First-principles data

3C-SiC, calcium substitutional on silicon (CaSi), charge state +1, 3 unpaired electrons
functional: PBEsol
remark: from a small supercell, whose images affect the defect strongly
on-site force constant of Ca (softest direction): 11.0 eV/Å²
on-site force constant of Ca (intermediate direction): 11.1 eV/Å²
on-site force constant of Ca (stiffest direction): 11.1 eV/Å²

diamond (C), calcium on a lattice site (CaC), -1 charge state with 1 unpaired e⁻
functional: HSE06
remark: from a small supercell, whose images affect the defect strongly
on-site force constant of Ca (softest direction): 17.1 eV/Å²
on-site force constant of Ca (intermediate direction): 29.3 eV/Å²
on-site force constant of Ca (stiffest direction): 49.8 eV/Å²

β-Ga2O3 (No. 12), calcium substitutional on gallium (CaGa), octahedrally coordinated Ga site, q = -1
functional: HSE06
on-site force constant of Ca (softest direction): 10.7 eV/Å²
on-site force constant of Ca (intermediate direction): 16.0 eV/Å²
on-site force constant of Ca (stiffest direction): 17.6 eV/Å²

ZnInGaO4 (No. 160), calcium substitutional on indium (CaIn), ordered structure, -1 charge state
functional: PBEsol
on-site force constant of Ca (softest direction): 5.6 eV/Å²
on-site force constant of Ca (intermediate direction): 12.0 eV/Å²
on-site force constant of Ca (stiffest direction): 12.2 eV/Å²

baddeleyite-type HfO2, calcium substitutional on hafnium (CaHf), defect charge of -2
functional: HSE06
on-site force constant of Ca (softest direction): 12.4 eV/Å²
on-site force constant of Ca (intermediate direction): 14.7 eV/Å²
on-site force constant of Ca (stiffest direction): 15.9 eV/Å²

cubic InAs (No. 216), calcium substitutional on indium (CaIn), defect charge of -1
functional: r2SCAN
remark: the host's gap nearly or wholly closes in this functional
on-site force constant of Ca (in any direction): 6.5 eV/Å²

wurtzite AlN (P63mc), Ca on Al's site, charge -1
functional: PBEsol
on-site force constant of Ca (softest direction): 14.1 eV/Å²
on-site force constant of Ca (intermediate direction): 17.1 eV/Å²
on-site force constant of Ca (stiffest direction): 17.1 eV/Å²

α-Al2O3 (No. 167), calcium substitutional on aluminum (CaAl), defect charge of -1
functional: r2SCAN
on-site force constant of Ca (softest direction): 13.8 eV/Å²
on-site force constant of Ca (intermediate direction): 25.4 eV/Å²
on-site force constant of Ca (stiffest direction): 25.4 eV/Å²